First-principles data

rVV10 gives a two-dimensional structure of BaSbSe₂F in P2₁/c (2L) a CBM effective mass of 0.32 m_0.